PET-OMat-S+D3(BJ) (machine-learned potential) predicts that HgZn4Se2Te3 (space group R3m) (-2.4% uniaxial strain along [11-20]) (remark: without LO-TO splitting) has a top optical phonon of 217 cm-1. hybrid DFT (HSE06) predicts that HfZrO₄ (space group Pc) (-0.5% biaxial strain parallel to (001)) has a calculated band gap of 5.62 eV. PET-OMat-S (machine-learned potential) predicts that Ga₂AlSbAs₂ (space group Cm) has a bulk modulus of 56 GPa. PET-OMat-S (machine-learned potential) predicts that MgZn₂WN₄ (space group I4̄2m) (remark: without LO-TO splitting) has a top optical phonon of 865 cm-1. r2SCAN+D3(BJ) predicts that PNO₂F₆ (space group Cmmm) has an energy of formation of -1.96 eV/atom. GW (G0W0 from HSE06) predicts that LiZn₂InO₄ (space group I4̄2m) has a calculated smallest direct gap of 3.287 eV. hybrid DFT (HSE06) predicts that Sn₆S₅Te (space group C2/m) (remark: doubtful: it includes the strain energy of another functional's geometry) has an energy of formation of -0.30 eV/atom. TM predicts that B₄P₂AsSb (space group P4̄m2) (under uniaxial strain of -3% in the [001] direction) has a calculated band gap of 0.39 eV. HSE06+D3(BJ) gives BiSbTe₃ (space group P2/m) a calculated smallest direct gap of 0.377 eV. r2SCAN+rVV10 predicts that Sn2Ge2SSe3 (space group Pm) (+1% biaxial strain in the (001) plane) has an energy relative to the unstrained cell of 1.240 meV/atom and a mean in-plane stress, positive in tension of 0.793 GPa. DFT (PBEsol) gives YNi4Sn (space group Cmmm) a volume of 14.8 Å³/atom. PET-OMAD-S (machine-learned potential) predicts that MgCuP (space group P4/nmm) has a shear modulus (Hill average) of 50.88 GPa, a Young's modulus (Hill average) of 129.2 GPa, an elastic constant C11 of 177.2 GPa, an elastic constant C12 of 29.97 GPa, an elastic constant C13 of 64.21 GPa and an elastic constant C33 of 171.1 GPa.